crystal & symmetry & case & functional & remark & E$_{surf}$ [J/m2] \\
\hline
EuBr2 & Pa-3 & (100) surface & r2SCAN+rVV10 & - & 0.35 \\
(010)-oriented MoW$_{2}$Ta surface & C2/m & - & r2SCAN meta-GGA & - & 3.26 \\
Sr3NiCu2 & Cmcm & (041) surface, no spin & r2SCAN meta-GGA & - & 0.45 \\
Ti2Ta2AlC3 & P63/mmc & (10-10) surface & r2SCAN meta-GGA & - & 2.25 \\
(0001)-oriented Ni$_{4}$TbB surface & P6/mmm & NSP calculation & r2SCAN meta-GGA & - & 2.04 \\
(11$\bar{2}$1)-oriented Al$_{3}$PtNi$_{2}$La$_{3}$ surface & P$\bar{6}$2m & NSP calculation & r2SCAN meta-GGA & - & 1.13 \\
(100)-oriented Au$_{5}$NiCa$_{6}$ surface & P4/mmm & NSP calculation & r2SCAN meta-GGA & - & 0.72 \\
(001)-oriented Nb$_{2}$Cd$_{2}$O$_{7}$ surface & Ima2 & - & r2SCAN meta-GGA & may be polar & 1.30 \\
(310)-oriented WV surface & Pm$\bar{3}$m & - & r2SCAN meta-GGA & - & 3.49 \\
(001)-oriented Sn$_{3}$Be$_{2}$Se$_{3}$S$_{3}$Cl$_{4}$ surface & P$\bar{1}$ & - & r2SCAN meta-GGA & - & 0.01 \\
(100)-oriented Nb$_{7}$SnS$_{16}$ surface & Pmma & - & r2SCAN+rVV10 & - & 0.18 \\
La2Ti2Si2O11 & P21/c & (10-1) surface & r2SCAN meta-GGA & perhaps lowered by a distortion & 1.07 \\
GaIr2O6 & Cmmm & (010) surface & r2SCAN meta-GGA & - & 0.77 \\
NbV3C2 & Imma & (031) surface & r2SCAN meta-GGA & - & 2.85 \\
(110)-oriented Mg$_{4}$Se$_{3}$S surface & Pm$\bar{3}$m & - & r2SCAN+rVV10 & - & 0.75 \\
(01$\bar{1}$8)-oriented TiFe$_{3}$N$_{4}$ surface & R$\bar{3}$m & - & r2SCAN meta-GGA & - & 0.55 \\
(0001)-oriented BiSiS$_{3}$ surface & R$\bar{3}$ & - & r2SCAN+rVV10 & - & 0.13 \\
SnTe3 & R-3m & (10-17) surface & r2SCAN meta-GGA & - & 0.01 \\
(21$\bar{3}$1)-oriented Ni$_{16}$Nb$_{6}$Ge$_{3}$As$_{4}$ surface & R$\bar{3}$m & NSP calculation & r2SCAN meta-GGA & - & 1.87 \\
Er3CoI3 (101) surface & P2_1/m & NM calculation & r2SCAN+rVV10 & - & 0.28 \\
(10$\bar{1}$8)-oriented Sn$_{6}$Ni$_{7}$Zr$_{6}$ surface & P3m1 & NSP calculation & r2SCAN meta-GGA & - & 1.90 \\
(010)-oriented Bi$_{6}$RhThO$_{32}$N$_{8}$ surface & Cm & - & r2SCAN+rVV10 & perhaps lowered by a distortion & 0.63 \\
Rb7LiPb8O12(100) surface & P1 & - & r2SCAN meta-GGA & - & 0.34 \\
(110)-oriented CdMg$_{2}$P$_{2}$ surface & I$\bar{4}$2d & - & r2SCAN meta-GGA & - & 0.66 \\